- MgCd3S4 [P21/m]: r2SCAN lattice constant a 6.617 Å, lattice constant b 3.816 Å, lattice constant c 12.67 Å, density 5.165 g/cm³, mean distance to the nearest neighbour 2.675 Å, β of the conventional cell 100.0 °
- Cu2CdTiSe4 [Fmm2]: r2SCAN lattice constant a 8.157 Å, lattice constant b 8.165 Å, lattice constant c 11.21 Å, density 5.367 g/cm³, mean distance to the nearest neighbour 2.449 Å
- La4PtPS2 [P2/m]: r2SCAN lattice constant a 7.350 Å, lattice constant b 4.200 Å, lattice constant c 7.361 Å, density 6.535 g/cm³, mean distance to the nearest neighbour 2.984 Å, β of the conventional cell 109.0 °
- Ta2TiSi3C6 [P3m1]: r2SCAN lattice constant a 3.209 Å, lattice constant c 16.23 Å, density 6.494 g/cm³, mean distance to the nearest neighbour 1.956 Å, shortest distance from Ti to its first shell of neighbours 1.987 Å, longest distance from Ti to its first shell of neighbours 2.122 Å